DFT results

Crystal	Symmetry	System	Functional	Remark	Result
ScInN2	P4/mmm	-	PW91	doubtful	hole effective mass mh* harmonically averaged over directions 0.535 mₑ
HfTiNbN3	P3m1	biaxially strained by -1.6% in the (0001) plane	PBEsol	-	volume per atom 10.3 Å3/atom
W3MoSe8	Pmm2	-	LAK	doubtful: it includes the strain energy of another functional's geometry	E_form -0.53 eV per atom
half-Heusler NbFeBi	F-43m	-	PET-OMat-S (machine-learned potential)	-	volume per atom 18.8 Å3/atom